First-principles data

| Crystal | Symmetry | Theory | Theoretical E_g^dir [eV] |
|---|---|---|---|
| Ti2Ce3N6 | I4/mmm, No. 139 | HSE06 hybrid DFT | 1.28 |